## step in which adsorbed cyclo[C(CH3)(SiI)CHCHCHCH] gives up I to the Si-terminated ZrSi2(021) surface (axes c < a < b), leaving cyclo[C(CH3)(Si)CHCHCHCH]*
rev-vdW-DF2 results
Si-I distance in the transition state (breaking bond): 2.93 Å
magnitude of the transition state's imaginary frequency (rigid slab): 27 cm-1
net Bader charge on the adsorbate in the transition state: -0.40 e
zero-point correction to the forward barrier: 0.00 eV

## alpha-Al2O3 in R-3c, Ga on Al's site next to La on Al's site, charge 0, atom: Ga with 6 O at 1.88 to 2.07 Å, part of the defect
r2SCAN ΔSCF results
remark: such values missed their lab check, which had only other elements
core-level Ga 2p binding-energy shift (relative to Ga on Al's site at charge 0): -0.12 eV
initial-state part of the Ga 2p shift (relative to Ga on Al's site at charge 0): -0.11 eV
final-state (screening) part of the Ga 2p shift (relative to Ga on Al's site at charge 0): -0.01 eV

## clean (001)-oriented monoclinic HfO2 surface, F atom (in BF2; bonded to B, and to Hf of the surface) of reacted BF3 (split into BF2 (on Hf and O) and F (on Hf)), θ = 0.95 nm⁻²
PBEsol ΔSCF on r2SCAN+rVV10 geometries results
remark: its lab check passed, but had no case like this; the surface is metastable, as it has a lower form; other products may be lower
core-level F 1s binding energy (from the vacuum level of the adsorbate-free surface, calibrated to one measured line): 692.00 eV

## pristine tungsten (110) surface, one impact of a neutral 25 eV Ne atom, perpendicular impact on a slab at 0 K, lateral offsets of 0.87 Å from an uppermost W and 0.84 Å from W lying 2.1 Å below the top, depth positive below the highest host atom
r2SCAN molecular dynamics results
remark: one trajectory, not a mean
kinetic energy of the slab (at 25.1 fs): 4.16 eV
kinetic energy of the slab (at 30.9 fs): 4.91 eV
kinetic energy of the slab (at 41.6 fs): 4.51 eV
kinetic energy of the slab (at 51.4 fs): 3.07 eV
kinetic energy of the slab (at 56.3 fs): 2.54 eV
kinetic energy of the slab (at 65.9 fs): 2.29 eV

## C-type Y2O3, complex formed by a Ge-on-Y substitution and a Ge-on-Y substitution (GeY–GeY), charge 0, on the Y site with 6 O at 2.25 to 2.33 Å and the Y site with 6 O at 2.28 Å, atom: Ge with 4 O at 1.77 to 1.82 Å, part of the defect
HSE06 ΔSCF on r2SCAN geometries results
remark: such values missed their lab check
core-level Ge 2p binding-energy shift (relative to Ge on Y's site at charge +1): -0.42 eV

## reaction CO* → C* + O* on Mo(110) precovered with 2.3 acac per nm², 1.75 nm² cell, acac: acetylacetonate
harmonic transition-state theory on rev-vdW-DF2 results
remark: this method missed its lab check on clean surfaces' barriers; the layer has a lower arrangement that the search missed; any barrier to entering the layer is left out
log10 of the reaction probability per collision from the gas (300 °C, if the layer doesn't block it): 0.0

## TaC in No. 225, substrate-free layer, 1.12 nm thick, parallel to the (100) plane, 5-layer slab
DFT (r2SCAN) results
density of states at the Fermi level: 0.302 states/(eV atom)

## amorphous In-Ga-Zn-O (In:Ga:Zn = 2:1:2), In atom (bonded to 4 O; 3.42 Å from the defect) at interstitial H (charge -1; as H on metal; nearest metals Zn at 1.7 Å, Zn at 1.8 Å, In at 3.0 Å, Ga at 3.0 Å and In at 3.2 Å)
LAK on r2SCAN geometries results
remark: such values missed their lab check, which had only other elements; a learned potential made the glass; usually not the lowest form at this charge
quadrupole coupling C_Q of ¹¹⁵In: -292 MHz

## amorphous In-Ga-Zn-O (In:Ga:Zn = 1:4:1), O atom (neighbours Ga at 1.83 Å (which has 4 O), Ga at 1.86 Å (3 O), In at 2.21 Å (6 O); 2.3 Å from the defect) at an O vacancy (charge 0; the missing O was bonded to 3 Ga; nearest metals Ga at 1.6 Å, Ga at 1.7 Å, Ga at 2.4 Å, Ga at 2.8 Å and Ga at 3.2 Å), 1 eV line broadening, absolute energy scale set by the measured peak of ZnO
r2SCAN with a full core hole results
remark: such values missed their lab check; a learned potential made the glass
onset of the O K-edge absorption (where the cross-section reaches 0.25 Mb): 532.06 eV
centroid of the O K-edge absorption (over 528 to 548 eV): 538.53 eV
peak energy of the O K-edge absorption (1st of 4 peaks): 533.7 eV
peak energy of the O K-edge absorption (2nd of 4 peaks): 535.0 eV
peak energy of the O K-edge absorption (3rd of 4 peaks): 539.3 eV
peak energy of the O K-edge absorption (4th of 4 peaks): 543.2 eV

## α-cristobalite SiO2(101) with 4.9 single silanols per nm², band of the Si-O stretch of OH bonded to Si (mixed with the bend of OH bonded to Si; motion of the slab's own bonds; the lower in wavenumber of 2 such; 3 modes per cell) at the reacting site after the step O-MoOCl3* + H → O-MoOCl2* + HCl (earlier: MoOCl4 binds at O-H and loses Cl as HCl), 1.6 nm² cell
DFT (PBEsol) results
remark: the product may have lower forms
mean length of the stretching bonds: 1.639 Å

## zinc-blende SiC, Zn-on-Si substitution (ZnSi), 3C polytype, charge +1, spin 3/2, about Td symmetry, nucleus: Zn with 4 C at 2.07 Å, part of the defect, 2.07 Å from the atom with the most spin
DD-PBE0 on HSE06 geometries results
quadrupole coupling eQVzz/h of ⁶⁷Zn: 0.00 MHz
net spin on the atom (in its Voronoi cell): 0.226 electrons

## the reaction Cu(hfac)2* + H* → Cu(hfac)* + Hhfac* on Cu(111), Hhfac: hexafluoroacetylacetone (enol), hfac: hexafluoroacetylacetonate
harmonic transition-state theory on optB88-vdW//rev-vdW-DF2 results
remark: the same calculation in rev-vdW-DF2 missed its lab check on barriers; a lower path, on which other bonds change too, may exist; only an estimate, as no saddle converged
log10 of the backward rate constant in s⁻¹ (300 °C, per site at unit coverages): 6.9

## reactant complex of the gas-phase abstraction Ru(cod)(CO)3 + O → Ru(cyclo[CH2CH2CHCHCH2CHCHCH])(CO)3 + OH, triplet; cod: 1,5-cyclooctadiene
PBE0-D3(BJ)//ωB97X-D3(BJ) results
remark: not checked against measurements
enthalpy at 298 K relative to the separated reactants: -114.6 kJ/mol

## Pd_2/c-TaN(100) (clean surface, distorted cubic substrate), lowest-energy geometry found, no chemical reaction with the support
RPBE results
remark: the same calculation in r2SCAN+rVV10 missed its lab check; a soft, vacancy-free slab, unlike the real crystal
binding energy per atom against isolated adatoms (positive if bound): 0.19 eV
energy to detach one atom as an isolated adatom: 0.38 eV
binding energy per atom against free atoms (positive if bound): 2.59 eV

## Rh(acac)(CO)2* → Rh(CO)2* + acac* step on Rh(111) with 5.1 C2H5 per 100 Å² preadsorbed, 1.57 nm² cell, acac: acetylacetonate
RPBE//rev-vdW-DF2 results
remark: the barrier may be too high, as the path starts above the reactants' lowest state; a lower path may have been missed; the reactant is unbound in this method, so this means little
activation barrier from the adsorbed reactant: 3.28 eV

## CH3CH2I* → C2H5* + I* step on the (0001) facet of Ru precovered with 1.3 DMPD per nm², 1.59 nm² cell, dmpd: 2,4-dimethylpentadienyl
optB88-vdW//rev-vdW-DF2 results
remark: the same calculation in rev-vdW-DF2 missed its lab check on clean surfaces' barriers; the clean surface's cell may differ in width; further bonds break past the saddle
energy of the transition state less that on the clean surface, both relative to the gas: 0.17 eV

## MoCl5 adsorbed on bare hexagonal La2O3(0001), molecularly adsorbed at 0.83 per nm²
r2SCAN+rVV10 results
net Bader charge on the adsorbate: -0.58 e
vacuum level shift on adsorption: 0.99 eV
magnitude of the adsorbate's Hirshfeld spin moment: 1.02 μB

## anatase TiO2(001) hydroxylated to 4.7 terminal OH groups/nm², Si atom (bonded to 2 N and 2 C) of intact adsorbed SiMe2(NMe2)2, θ = 0.78 nm⁻²
PBEsol ΔSCF on r2SCAN+rVV10 geometries results
remark: its lab check passed, but had no case like this; the real surface's full reconstruction is left out; at best metastable, as a reacted form is lower
core-level Si 2p3/2 binding energy (from the vacuum level of the adsorbate-free surface, calibrated to one measured line): 106.04 eV

## amorphous In-Ga-Zn oxide (In:Ga:Zn = 4:1:1), O atom (neighbours In at 2.09 Å (which has 5 O), In at 2.10 Å (5 O), In at 2.13 Å (5 O), In at 2.26 Å (5 O); 2.72 Å from the defect) at an O vacancy (charge 0; the missing O was bonded to 3 In and 2 Zn; nearest metals In at 1.5 Å, In at 2.3 Å, In at 2.4 Å, Zn at 2.4 Å and Zn at 2.5 Å)
r2SCAN with a full core hole results
remark: such values missed their lab check; a learned potential made the glass
shift of the onset of the O K-edge absorption (relative to the same atom without the defect): -0.23 eV
shift of the centroid of the O K-edge absorption (relative to the same atom without the defect): -0.01 eV

## amorphous InGaZnO4 capped with amorphous Al2O3, Zn atom (bonded to 4 O at 1.96 to 2.02 Å; 2.5 Å from the defect's centre; 3.9 Å into the amorphous InGaZnO4 from the interface) at an O vacancy with added H (charge +3; 1.6 Å into the amorphous InGaZnO4 from the interface) in a stack
PBEsol ΔSCF on HSE06 geometries results
remark: atoms' shifts narrowly missed their lab check; one small model of the interface; includes a wider rearrangement of the stack; an unsure alignment; atoms move off their sites; the passivant doesn't stay bonded at the defect
core-level Zn 2p binding-energy shift (relative to the same atom without the defect): 0.85 eV
initial-state part of the Zn 2p shift (relative to the same atom without the defect): 0.93 eV
final-state (screening) part of the Zn 2p shift (relative to the same atom without the defect): -0.08 eV

## shorted FeCAP made of (001)-oriented Pca21 ZrO2 and (111)-oriented, tantalum-terminated TaC electrodes, 8-cation-layer film, NaCl-type TaC coherently strained to it, single domain, atomically abrupt interfaces, cubic fluorite as the polarization reference
PBEsol on r2SCAN+rVV10 geometries results
remark: the same calculation in r2SCAN+rVV10 missed its lab check; includes any change in the interface's bonding
change in the electron barrier on polarization switching (pointing away from the electrode minus toward it): -0.73 eV

## gaseous BMe2Ph, name: dimethyl(phenyl)borane
G0W0@ωB97X-D3(BJ)//ωB97X-D3(BJ) results
binding energy of occupied level 13 (counted from the highest, with levels of like energy grouped): 17.3 eV
binding energy of occupied level 14 (counted from the highest, with levels of like energy grouped): 19.5 eV

## substitutional Nb on the Ta site in amorphous Cu50Ta50, unweighted average over sites
DFT (r2SCAN) results
remark: not checked against measurements; a learned potential made the glass; only 2 sites gave a value; sites were chosen for an easy hop of the host's atom
binding energy to a neighbouring Ta vacancy (positive if they attract): 0.01 eV
barrier to hop into a neighbouring Ta vacancy: 0.34 eV

## the aqueous oxidation of the Si-Si bond of SiF3-SiH2CH3 (a cluster model of carbon-doped silicon) by peracetic acid, 3 further explicit waters, etchant at 1 mol/L, multistep oxidation
ωB97M-V/C-PCM//B3LYP-D4 results
remark: this method missed its lab check
Gibbs energy barrier at 25 °C (largest rise from the reactants or any minimum reached first): 67.9 kJ/mol
log10 of the Eyring rate per bond in s⁻¹ (25 °C, 1 mol/L of etchant): 0.9

## Ge, Ta at a substitutional site (TaGe), 1×10²⁰ cm⁻³ defects in the +1 charge state, Ta displaced on relaxation into an interstitial–vacancy-like pair, without phonon–carrier scattering
r2SCAN + T-matrix and Boltzmann transport results
remark: this method missed its lab check on dopants that give free carriers
lattice thermal conductivity at 300 K (with only the defect's mass change): 41.6 W/(m K)
lattice thermal conductivity at 300 K (with only the defect's force-constant change): 30.3 W/(m K)

## Si2N2O in No. 36, complex formed by a P-on-Si substitution and a P-on-Si substitution (PSi–PSi), charge +1, spin 1/2, about C1 symmetry, nucleus: O with 1 P at 1.50 Å, 2.22 Å from the atom with the most spin
hybrid DFT (HSE06) results
remark: this charge is never the stable one
principal ¹⁷O hyperfine value (smallest in size): -207 MHz
principal ¹⁷O hyperfine value (middle in size): -207 MHz
principal ¹⁷O hyperfine value (largest in size): -280 MHz
core-polarization part of the isotropic ¹⁷O hyperfine coupling: 17.0 MHz

## baddeleyite (ZrO2), complex formed by an O vacancy and a Ti-on-Zr substitution (VO–TiZr), charge +1, spin 1/2, on the O site with 3 Zr at a mean 2.09 Å, about C1 symmetry, nucleus: Zr with 7 O at 2.07 to 2.31 Å, 3.34 Å from the atom with the most spin
hybrid DFT (HSE06) results
remark: hardly checked against measurements for such a metal; the isotropic part is numerically unsure by about 3 MHz; the isotropic part lacks core polarization
isotropic ⁹¹Zr hyperfine coupling a: -5.85 MHz

## clean C54 TiSi2(001) surface, Mo atom (bonded to 6 C) of intact adsorbed Mo(CO)6, θ = 0.64 nm⁻²
PBEsol ΔSCF on r2SCAN+rVV10 geometries results
remark: its lab check passed, but had no case like this; the thin slab distorts; the surface is metastable, as it has a lower form; its calibration, in a metal, may not carry over; at best metastable, as a reacted form is lower; less sure for a transition metal in a compound
core-level Mo 3d5/2 binding energy (from the Fermi level, calibrated to one measured line): 227.94 eV

## gaseous CF3CF2CH3, name: 1,1,1,2,2-pentafluoropropane
binary-encounter-Bethe (BEB) theory on G0W0 levels//ωB97X-D3(BJ) results
remark: not checked against measurements
electron-impact ionization rate coefficient (Maxwellian electrons, kT = 2 eV): 2.7e-17 m³/s
electron-impact ionization rate coefficient (Maxwellian electrons, kT = 3 eV): 4.7e-16 m³/s
electron-impact ionization rate coefficient (Maxwellian electrons, kT = 5 eV): 5.5e-15 m³/s
electron-impact ionization rate coefficient (Maxwellian electrons, kT = 10 eV): 4.6e-14 m³/s

## rhombohedral AlLaO3, Sc-on-Al substitution (ScAl), M_tot = 1 μ_B at q = +1, M_tot = 0 μ_B at q = 0
HISS results
remark: such values missed their lab check
vertical emission energy if radiative (electron capture at charge +1): 4.25 eV
vertical photoionization energy (hole release from charge +1): 1.91 eV

## substitutional H impurity at a lattice site 4.7 Å beneath the (111) surface of Al, side-of-vacancy site for H, vacancy formation energy included
rev-vdW-DF2 results
remark: this method missed its lab check on pure metals
substitution energy (H taken from gaseous ½ H2, Al returned to solid Al): 0.90 eV

## amorphous Ga2O3, O atom (bonded to 3 Ga; 2.85 Å from the defect) at interstitial H (charge -1; as a hydroxyl; nearest metals Ga at 2.4 Å, Ga at 2.5 Å, Ga at 2.7 Å, Ga at 3.3 Å and Ga at 3.3 Å)
LAK on r2SCAN geometries results
remark: such values missed their lab check; a learned potential made the glass; metals trap two of the electrons; includes a lasting rearrangement of the glass
quadrupole coupling C_Q of ¹⁷O: 6.00 MHz